First-principles data

crystal  symmetry  measured  theory  formation energy [eV/atom]
Ir$_{9}$CeLa$_{2}$  R3m  -  PBEsol  -0.5
beta-Ge$_{3}$N$_{4}$  P6$_{3}$/m  Ge3N4 (phase not stated): formation enthalpy = -61.9 kJ/mol, or -0.0917 eV/atom (298 K)  SevenNet-l3i5+D3(BJ) (machine-learned potential)  -0.2
In$_{3}$AsSbP  Cmc2$_{1}$  -  PBE  0.0
ordered Cd$_{0.5}$Zn$_{0.5}$Se  R3m  -  PET-OMat-S (machine-learned potential)  -0.6